Computed values

## monoclinic HfO2 (P21/c), C on O's site next to La on Hf's site, on the O site with 3 Hf neighbours at a mean 2.08 Å, net spin 1 μB at charge +2 and 2 μB at charge +1, in a metastable form at charge +2
r2SCAN results
remark: it has rearranged away from the named sites; one charge is never the lowest (negative U); the host also self-traps holes; from an extrapolated curve; such barriers missed their lab check, and real ones can be far lower
ΔEb for hole capture, q = +1 (classical, from potential energy curves along the configuration coordinate): 0.04 eV